Calculated properties

When the (010) facet of orthorhombic cobalt ditelluride (#58) (18.6 Å slab) is calculated with DFT (r2SCAN) (remark: doubtful: it includes the strain energy of another functional's geometry), the surface energy is 0.23 J/m2.
When the (11-20) facet of ferroelectric lithium tantalate (10.3 Å slab) is calculated with DFT (PBEsol), the ionization energy is 6.83 eV.
When the (100) facet of tetragonal GeSi2C2Sn (#119) (3.5 Å slab) is calculated with WC, the computed band gap is 0.38 eV.
We ran DFT (PBEsol) on HfGeZrTiO8 (Pm) and found that its hole mass (harmonic mean over directions) is 1.830 m_e.
We ran DFT (PBEsol) on the (100) facet of tetragonal zirconium titanate (#119) (5.8 Å slab) and found that its surface energy is 0.79 J/m2.
We ran HSE06@PBE on a nanosheet of rhombohedral cadmium(II) chloride (#166) (3 monolayers) and found that its ionization energy is 8.94 eV.
When the neutral C vacancy (V_C) (6-fold site) in rhombohedral aluminium carbide (supercell size: 49 atoms) is calculated with optB88-vdW, the largest spin moment on one atom is 0.046 μB.
We ran DFT (PBEsol) on MgCd7S4Te2Se2 (Pm) and found that its hole mass (harmonic mean over directions) is 0.219 m_e and its energy of mixing from Cd4S2TeSe and Mg4S2TeSe in the Pm structure is -1.876 meV/atom.